tetragonal AuReTa₂ [P4/mmm] was studied in r²SCAN, where its V/N equals 17.0 A^3/atom.
Within r²SCAN, cubic AuPt₄U [F4̄3m] is found to have an E_form of -0.68 eV atom⁻¹.